DFT results

crystal & case & method & magnetic moment within the C's atomic spheres (at 33.01 fs) [μB] & magnetic moment within the C's atomic spheres (at 43.8 fs) [μB] & magnetic moment within the C's atomic spheres (at 55.57 fs) [μB] & magnetic moment within the C's atomic spheres (at 69.99 fs) [μB] \\
\hline
4H-SiC(0001):H, one H per outermost Si atom & recoil ejection of C from the surface, T = 0 K, cell area A = 0.98 nm², E$_{recoil}$ = 19.71 eV, outward and ⊥ surface, C bound to 4 substrate Si atoms, height −2.10 Å relative to the topmost atom, single trajectory & r2SCAN molecular dynamics & 0.96 & 1.09 & 1.11 & 1.07 \\